DFT results

Task: estimate the harmonic transition-state theory on RPBE//rev-vdW-DF2 result for the decomposition of chemisorbed or physisorbed CNH to surface-bound CN and H on Co/Si-terminated CoSi(100).
Answer: log10 of the forward rate constant in s⁻¹ at 200 °C 0.4, log10 of the forward rate constant in s⁻¹ at 300 °C 2.4, log10 of the forward rate constant in s⁻¹ at 400 °C 3.7 and log10(k$_{rev}$/s⁻¹) at 300 °C, per site at unit coverages 7.6

Q: What does harmonic transition-state theory on r2SCAN+rVV10//rev-vdW-DF2 give for the reaction SiF3* → SiF2* + F* on Si-terminated C54-TiSi2(111) (remark: the same calculation in rev-vdW-DF2 missed its lab check on barriers)?
A: The log10 of the forward rate constant in s⁻¹ at 200 °C is 7.1, the log10 of the forward rate constant in s⁻¹ at 300 °C is 8.0, the log10 of the forward rate constant in s⁻¹ at 400 °C is 8.7 and the log10(k$_{rev}$/s⁻¹) at 300 °C, per site at unit coverages is 12.6.